DFT results

amorphous indium gallium oxide with an atomic In:Ga ratio of 1:5, O atom (bonded to 2 In and 2 Ga; 3.39 Å from the defect) at interstitial H (charge -1; as a hydroxyl; nearest metals Ga at 2.5 Å, Ga at 2.5 Å, Ga at 2.6 Å, Ga at 2.6 Å and Ga at 2.9 Å) by HSE06 on r²SCAN geometries (remark: such values missed their lab check; a learned potential made the glass; metals trap two of the electrons, and in HSE06 such forms are almost never as stable as charge +1; includes a lasting rearrangement of the glass) → C_Q (e²qQ/h) of ¹⁷O -2.83 MHz
amorphous indium zinc oxide with an atomic In:Zn ratio of 5:1, O atom (bonded to 4 In; 2.82 Å from the defect) at an O vacancy holding one H (charge +1; as H on metal; the missing O was bonded to 3 In; nearest metals In at 2.0 Å, In at 2.3 Å, In at 2.3 Å, Zn at 3.0 Å and In at 3.4 Å) by DFT (r2SCAN) (remark: such values missed their lab check; a learned potential made the glass) → C_Q (e²qQ/h) of ¹⁷O 1.89 MHz, EFG tensor asymmetry 0.52